Simulation summary

- alpha-quartz SiO2 (No. 154), P_Si-F_i associate, charge +1, spin 1/2, about C1 symmetry, nucleus: O with 2 Si at 1.60 to 1.61 Å, 2.58 Å from the atom with the most spin: HSE06 (remark: HSE06, which gave the structure, may spread the hole too far) Fermi contact hyperfine coupling a_iso of ¹⁷O -7.71 MHz, A_dip(¹⁷O) (A∥ = A_iso + 2A_dip) -5.49 MHz, ¹⁷O CQ -5.32 MHz, asymmetry parameter of the electric-field-gradient (EFG) tensor 0.04, N↑ − N↓ in the atom's Voronoi cell 0.029 electrons, net s-electron spin within the atom's projector augmented-wave sphere 0.001 electrons
- beta-Ga2O3 (No. 12), Cr_Ga defect, charge +2, spin 1/2, on the Ga site with 4 O at a mean 1.84 Å, about Cs symmetry, nucleus: O with 1 Cr at 1.67 Å and 2 Ga at 2.14 to 2.15 Å, 1.67 Å from the atom with the most spin: r²SCAN on HSE06 geometries (remark: in a test radical the isotropic part was over 25% off the all-electron value) Fermi contact hyperfine coupling a_iso of ¹⁷O -3.46 MHz, A_dip(¹⁷O) (A∥ = A_iso + 2A_dip) -10.3 MHz
- monoclinic HfO2 (No. 14), N_O-N_O associate, charge -1, spin 1/2, on the O site with 4 Hf at a mean 2.20 Å and the O site with 4 Hf at a mean 2.20 Å, about Ci symmetry, nucleus: O with 3 Hf at 2.04 to 2.12 Å, 4.29 Å from the atom with the most spin, mean of 2 alike: HSE06 (remark: this charge is never the stable one) Fermi contact hyperfine coupling a_iso of ¹⁷O -2.05 MHz, A_dip(¹⁷O) (A∥ = A_iso + 2A_dip) -0.76 MHz, ¹⁷O CQ -0.82 MHz, asymmetry parameter of the electric-field-gradient (EFG) tensor 0.88, N↑ − N↓ in the atom's Voronoi cell 0.004 electrons, site-projected net spin of p character (PAW sphere) 0.003 electrons
- α-Al2O3 (R-3c), interstitial H next to interstitial O, charge 0, spin 1/2, about C1 symmetry, nucleus: O with 1 H at 1.00 Å and 2 Al at 1.82 to 1.95 Å, part of the defect, 1.86 Å from the atom with the most spin: r²SCAN on HSE06 geometries (remark: this charge is never the stable one; in a test radical the isotropic part was over 25% off the all-electron value) Fermi contact hyperfine coupling a_iso of ¹⁷O -102 MHz, A_dip(¹⁷O) (A∥ = A_iso + 2A_dip) -66.6 MHz